Simulation summary

Compound; Symmetry; System; Method; Remark; Result
zinc-blende SiGe; -; Co_i center, ordered alloy, 0 charge state, S = 3/2, approximately T_d symmetry; r2SCAN on HSE06 geometries; -; "integrated spin density summed over all Co sites 1.83 electrons; integrated spin density summed over all Ge sites 0.27 electrons; integrated spin density summed over all Si sites 0.89 electrons"
a-Ga-Zn-O (cation ratio Ga:Zn = 1:5); -; "O atom (of a hydroxyl; neighbours Zn at 2.04 Å (which has 4 O), Zn at 2.12 Å (5 O), Zn at 2.34 Å (4 O); H at 0.995 Å; 1.0 Å from the defect) at interstitial H (charge -1; as a hydroxyl; nearest metals Zn at 2.3 Å, Zn at 2.4 Å, Zn at 2.5 Å, Ga at 2.5 Å and Zn at 2.7 Å)"; DFT (r2SCAN); "not checked against measurements; a learned potential made the glass; metals trap two of the electrons, and in HSE06 such forms are almost never as stable as charge +1; includes a lasting rearrangement of the glass; without the cell's charged background, about 0.2 eV higher per unit of positive charge; with the core hole its sign may differ"; "O 1s binding energy shift without final-state effects, relative to the O average in the defect-free film 0.10 eV; change in the atom's initial-state O 1s binding energy on introducing the defect 0.03 eV"
water-induced Si–Cl bond scission in the Si(SiH3)3–Cl cluster model of post-halogen-etch Si in aqueous media; -; in neat water with 4 additional explicit waters, associative route; PBE0-D3(BJ)/SMD//B3LYP-D4; this method missed its lab check; "ΔG of the reactant complex vs. separated reactants (25 °C) 29.9 kJ/mol; Gibbs free energy of the first transition state (Si-O bond formation) relative to the separated reactants at 25 °C 33.7 kJ/mol; G_rel of the intermediate (adduct, 25 °C, separated reactants as reference) 26.2 kJ/mol; ΔG(TS2, Si–Cl cleavage + H transfer) vs. separated reactants at 25 °C 25.3 kJ/mol; relative Gibbs energy of the post-reaction complex (25 °C, separated reactants as zero) 2.5 kJ/mol"
amorphous phase of InGaZnO4; -; reaction In-O + NH3 → In-NH2 + H-O of one molecule with one In-O bond, at one 2.27 Å bond picked for a low product, with the attacked In bonded to 5 O, and the leaving O to 1 Ga, 2 Zn and 1 In at angles of 90°, 95° and 118° to the bond; rev-vdW-DF2 on r2SCAN+rVV10 geometries; "not checked against measurements; a learned potential made the glass; other bonds change too; the search is unsure in glasses with a metal; includes a lasting rearrangement of the glass"; initial-state energy (molecule next to the bond) referenced to the free gas and the bare glass 0.03 eV
amorphous In-Zn oxide (In:Zn = 1:5); -; "Zn atom (bonded to 4 O; 3.66 Å from the defect) at interstitial H (charge -1; as H on metal; nearest metals Zn at 1.6 Å, In at 1.9 Å, Zn at 2.2 Å, Zn at 3.1 Å and In at 3.2 Å)"; HSE06 on r2SCAN geometries; "such values missed their lab check; a learned potential made the glass; usually not the lowest form at this charge; includes a lasting rearrangement of the glass"; ⁶⁷Zn quadrupole coupling constant (C_Q) 25.5 MHz
amorphous In-Zn oxide (In:Zn = 5:1); -; In atom (bonded to 5 O at 2.07 to 2.28 Å), defect-free, quenched sample 7; r2SCAN with semicore states; "such values missed their lab check, which had only other elements; a learned potential made the glass"; ¹¹⁵In C_Q -276 MHz
O adatoms on Al-terminated D023-ZrAl3(110); -; lateral cell area: 1.47 nm²; RPBE//rev-vdW-DF2; "not checked against measurements; the surface itself rearranges; at best metastable in rev-vdW-DF2; lies above a mixture of thinner and denser layers in rev-vdW-DF2"; "ΔE_f per adsorbate at 10.2 nm^-2 vs. O2(g), mean -3.85 eV; ΔE_f per adsorbate at 14.3 nm^-2 vs. O2(g), mean -3.88 eV"
the reaction CH3OH* → CH2OH* + H* on Rh(211) precovered with 9.4 CO per nm²; -; 1.07 nm² cell; rev-vdW-DF2; the barrier may be far too high, as the path may not begin at the reactant's lowest pose; "C-H separation at the saddle point for the dissociating bond 1.63 Å; imaginary frequency of the transition state (magnitude, rigid slab) 821 cm⁻¹; total net Bader charge of the adsorbed species in the TS geometry 0.24 e; zero-point energy correction to the forward activation energy -0.18 eV"
w-AlN; -; (V_N–B_Al) defect complex, total spin moment of 0 μB in the +3 charge state and 1 μB in the +2 charge state; DFT (r2SCAN); such energies were too low in their lab check; "E_em for electron capture at q = +3 (vertical, if radiative) 2.92 eV; vertical hole photoionization energy of the defect in charge state +3 1.99 eV"
β-Ga2O3; C2/m; Ge on Ga's site next to Mg on Ga's site, charge +1, spin 1/2, on the Ga site with 4 O at a mean 1.84 Å and the Ga site with 6 O at a mean 2.00 Å, about C1 symmetry, nucleus: Ge with 4 O at 1.73 to 1.77 Å, part of the defect, 3.71 Å from the atom with the most spin; r2SCAN on HSE06 geometries; the isotropic part lacks core polarization; "⁷³Ge Fermi contact hyperfine interaction 0.38 MHz; anisotropic ⁷³Ge hyperfine coupling constant b (A∥ = a + 2b) -0.05 MHz"
baddeleyite-type HfO2; -; (W_Hf–Sr_Hf) defect complex, most stable configuration of each charge state; hybrid DFT (HSE06); not checked against measurements; "V_rel (q = -2, E_F = VBM) 11.8 Å³; V_rel (q = -2, E_F = CBM) 11.7 Å³"
N_O with added F near the a-SiO2/a-InGaZnO4 interface; -; within non-crystalline InGaZnO4, 1.3 Å from interface no. 1; hybrid DFT (HSE06); "one site in one model; its depth differs with its charge"; "integrated spin density in charge state +2 2 Bohr magnetons; highest Hirshfeld atomic spin density, on N, q = +2 1.02 Bohr magnetons"
fcc Cu Σ9 (221)[1-10] symmetrical tilt grain boundary with Y impurity; -; solute on the Cu site 2.2 Å away from the interface plane, boundary area of 0.77 nm² per solute atom; DFT (r2SCAN); this method missed its lab check; segregation energy relative to a substitutional site in bulk Cu (negative = favorable segregation) -0.49 eV
zinc-blende InAs; F-43m; Mn on In's site, charge -1, 5 unpaired electrons, no free-carrier scattering, 1e20 defects/cm³, 300 K, relaxation-time approximation; PBEsol (partly with r2SCAN force constants) + T-matrix and Boltzmann transport; "the same calculation in r2SCAN missed its lab check on dopants that give free carriers; the defect's scattering is probably a little low; leaves out scattering by the defect's spin or reorientation; the change in the bonds probably reaches beyond the atoms calculated; the host's gap nearly or wholly closes in this functional"; "phonon frequency at 50% thermal conductivity accumulation 0.93 THz; phonon MFP at 50% thermal conductivity accumulation 310 nm"
4H-SiC; -; Be_Si center, 4H polytype, charge -1, spin 1/2, on the hexagonal site of Si, about Cs symmetry, nucleus: Be with 3 C at 1.82 to 1.83 Å, part of the defect, 2.29 Å from the atom with the most spin; hybrid DFT (HSE06); -; "⁹Be isotropic hyperfine interaction constant a 2.61 MHz; axial hyperfine constant (A∥ − a_iso)/2 of the ⁹Be nucleus -1.41 MHz; quadrupole interaction constant eQV_zz/h for ⁹Be 1.72 MHz; electric field gradient asymmetry parameter 0.02; site spin magnetisation (Voronoi-cell integration) 0.053 electrons; local s-channel spin population (PAW-sphere projection) -0.002 electrons"
HfZrO4; Pc; Sc on Hf's site next to Sr on Hf's site, polar orthorhombic phase, Hf and Zr in alternate (001) planes, charge -1, atom: O with 1 O at 1.49 Å, 1 Sc at 2.12 Å, 1 Zr at 2.16 Å and 1 Sr at 2.53 Å, 2.1 Å from the defect; r2SCAN ΔSCF; "such values missed their lab check; less sure, as charge may have moved towards the hole"; "O 1s BE shift referenced to the same crystallographic site in the pristine host 2.80 eV; ΔE_B(O 1s) relative to the perfect-crystal O site average 2.58 eV; final-state term of the O 1s CLS (referenced to the equivalent site in the defect-free bulk) 0.00 eV"